Simulation summary

1. Ca3IrSi3 (Cmcm): r2SCAN meta-GGA computed band gap 0.0 eV
2. La3CoZn (C2/m): r2SCAN meta-GGA computed band gap 0.0 eV
3. orthorhombic potassium tetrahydridozincate (K2ZnH4) (Pnma): HSE06 hybrid DFT computed band gap 5.3 eV
4. tetragonal Al2SnTe (I-42d): HSE06 hybrid DFT computed band gap 1.6 eV
5. tetragonal Ga2SiS (P-4m2): HSE06 hybrid DFT computed band gap 1.0 eV
6. cubic Ca6ZrS8 (Fm-3m): HSE06 hybrid DFT computed band gap 3.1 eV
7. tetragonal MgZrN2 (I41/amd): HSE06 hybrid DFT computed band gap 1.6 eV
8. monoclinic Ti2Ta2C3 (C2/m): r2SCAN meta-GGA computed band gap 0.0 eV
9. Ba2InSbO6 (Fm-3m): HSE06 hybrid DFT computed band gap 2.6 eV
10. orthorhombic Y3FeO6 (Cmc21): r2SCAN+U computed band gap 3.2 eV
11. calcium-ferrite-type CaCo2O4: HSE06 hybrid DFT computed band gap 3.6 eV
12. rhombohedral Ce6VO12 (R-3): HSE06 hybrid DFT computed band gap 0.2 eV
13. monoclinic Li2NiO3 (C2/m): TASK computed band gap 1.5 eV
14. tetragonal Ag6MgS4 (P42/nmc): HSE06 hybrid DFT computed band gap 1.4 eV
15. hexagonal Sr3(BO3)P (P63/mmc): HSE06 hybrid DFT computed band gap 3.0 eV
16. monoclinic zirconium phosphate sulfate (Zr2(PO4)2(SO4)) (Pc): HSE06 hybrid DFT computed band gap 6.3 eV
17. orthorhombic SrCaTi2O6 (Cmcm): HSE06 hybrid DFT computed band gap 3.6 eV
18. hexagonal aluminum monotelluride (AlTe) (P-6m2): DD-r2SCANH with spin-orbit coupling computed band gap 2.0 eV
19. AgCuCdSnSe4 (I-4): HSE06 hybrid DFT computed band gap 0.7 eV
20. LiCaGaN2 (P21/c): r2SCANh computed band gap 3.5 eV
21. orthorhombic PbGa2Te4 (Cccm): HSE06 hybrid DFT computed band gap 1.3 eV
22. ScInTe3 (Cmc21): HSE06+D3 (remark: without spin-orbit coupling) computed band gap 0.2 eV
23. orthorhombic K2PdP2 (Cmcm): HSE06 hybrid DFT computed band gap 1.9 eV
24. Cu2MgSiSe4 (Pmn21): TASK computed band gap 2.2 eV